Computed values

compound	space group	theory	remark	electron effective mass [electron masses]
LiNb$_{13}$O$_{33}$	No. 12	HSE06	-	0.84
C$_{6}$H$_{4}$BrNO	No. 4	rVV10	doubtful	2.80